First-principles data

When Pd on Ga's site in luzonite Ga3AlAs4 (P-43m) (an ordered alloy) is calculated with r2SCAN with HSE06 band edges (remark: unreliable, as a larger cell changes the relaxation energy greatly), the Franck–Condon relaxation energy on electron trapping by the 0 charge state is 0.17 eV and the average vibrational quantum for electron capture by a centre of charge 0 is 23 meV. When Al on Si's site next to interstitial F in 4H-SiC (P63mc) (4H polytype, charge -1, spin 1/2, on the hexagonal site of Si, about C1 symmetry, nucleus: Al with 1 F at 1.77 Å and 3 C at 1.94 to 1.99 Å, part of the defect, 2.44 Å from the atom with the most spin) is calculated with r2SCAN on HSE06 geometries (remark: this charge is never the stable one), the quadrupole coupling constant C_Q(²⁷Al) is 20.7 MHz and the atomic spin population (Voronoi partitioning) is 0.044 electrons. We ran r2SCAN meta-GGA on an O atom (bonded to 4 Zn; 3.21 Å from the defect) at an O vacancy (charge +2; the missing O was bonded to 1 Ga and 2 Zn; nearest metals Zn at 2.4 Å, Ga at 2.4 Å, Zn at 3.0 Å, Zn at 3.2 Å and Zn at 3.5 Å) in amorphous Ga-Zn-O with Ga:Zn = 1:2 (remark: such values missed their lab check; a learned potential made the glass) and found that its oxygen-17 quadrupolar coupling C_Q is 2.81 MHz and its EFG tensor asymmetry is 0.58. When the gas-phase protonolysis of the Rh–Cp bond in CpRh(C2H4)2 by PH3, giving Rh(C2H4)2(PH2) + CpH is calculated with ωB97X-D3(BJ), the length of the new rhodium–phosphorus bond in the first reaction product is 2.18 Å, the Mayer bond order of the new Rh-P bond in the first product is 1.26, the charge on Rh in the first product from Hirshfeld population analysis is 0.29 e, the new H–C bond length in the second product is 1.11 Å and the second-product Mayer bond order for the newly created H–C bond is 0.92. When an N vacancy with added F near the interface of Al2SiO5 on GaN(0001) (1.5 Å into the GaN from interface 1, the Ga face, (0001), of GaN against Al2SiO5) is calculated with HSE06 hybrid DFT (remark: one site in one model; a metastable level; this method missed its lab check), the defect transition level (+2/+1) above E_V of GaN is 2.75 eV. When Zn2SnO4 (P4122) with Ta replacing 12.5% of the Sn atoms, i.e. 1.5×10²¹ Ta atoms per cm³ (periodically repeated neutral dopants, lattice constants fixed at the undoped r2SCAN values, no SOC) is calculated with LAK on r2SCAN geometries (remark: not checked against measurements), the rigid-band E_F − E_CBM of the pure host at equal electron concentration is 1.361 eV and the density of states at E_F with the host bands unperturbed and E_F shifted to give the same electron concentration is 2.2e+21 per eV per cm³. When Zr incorporated on the Mo sublattice (Zr(Mo)) in tetragonal dimolybdenum nitride (I4_1/amd, #141) is calculated with r2SCAN meta-GGA (remark: not checked against measurements; the host's order may not be its lowest; the perfect host can distort, which makes this less sure; the ideal crystal is unstable in this method; may not be converged with the cell's size), the Zr impurity formation energy, referenced to bulk Zr and bulk Mo is -2.11 eV. We ran transition-state theory on RPBE//r2SCAN+rVV10 on the reaction N-H* + Mn(EtCp)2 → N-Mn(EtCp)* + EtCpH (first ligand exchange) on β-Si3N4(0001) surface with 6.0 NH2/nm² and 6.0 NH/nm² (periodic surface cell, 1.50 nm²) (remark: r2SCAN+rVV10 missed its lab check on barriers; a higher saddle may lie on the way; a spin crossing wasn't calculated) and found that its log k (base 10, s⁻¹) referenced to the adsorbed state, T = 100 °C is -15.6, its log k (base 10, s⁻¹) referenced to the adsorbed state, T = 200 °C is -9.4, its log k (base 10, s⁻¹) referenced to the adsorbed state, T = 300 °C is -5.4 and its log k (base 10, s⁻¹) referenced to the adsorbed state, T = 400 °C is -2.5.